Simulation summary

Crystal  Space group  Case  Theory  Remark  Result
cubic indium phosphide  #216  bands: hse06, direction: fastest, kelvin: 300, field: 100, length: 50, mass: 0.067  ensemble Monte Carlo (on r²SCAN's valleys corrected by HSE06, with an input set by hand)  with an input chosen by hand  mean electron velocity over the first 50 nm of travel (E = 100 kV/cm) 5.52 10⁷ cm/s; longitudinal electron mobility (∥ E, Monte Carlo) 6100 cm² V⁻¹ s⁻¹
Dy2IrAu  #225  (111) face  r2SCAN meta-GGA  -  specific surface energy 1.20 J/m^2